DFT results

Task: estimate the r2SCAN on HSE06 geometries result for Al-site Au (Au_Al) in wurtzite aluminum nitride [P6_3mc] (charge -1, spin 1/2, about C3v symmetry, nucleus: Al with 4 N at 1.86 to 1.91 Å, 3.11 Å from the atom with the most spin, mean of 3 alike) (remark: the isotropic part lacks core polarization).
Answer: isotropic hyperfine parameter a for ²⁷Al -12.7 MHz and axial part b of the aluminum-27 hyperfine interaction (A∥ = A_iso + 2b) -0.35 MHz

Q: What does PBEsol on HSE06 geometries give for the vacancy-N pair (V_Al–N_O) in theta-alumina [C2/m] (charge -3, spin 1/2, on the Al site with 4 O at a mean 1.77 Å and the O site with 3 Al at a mean 1.83 Å, about Cs symmetry, nucleus: Al with 6 O at 1.80 to 2.08 Å, part of the defect, 6.52 Å from the atom with the most spin) (remark: the isotropic part lacks core polarization)?
A: The isotropic hyperfine parameter a for ²⁷Al is 0.01 MHz and the axial part b of the aluminum-27 hyperfine interaction (A∥ = A_iso + 2b) is 0.07 MHz.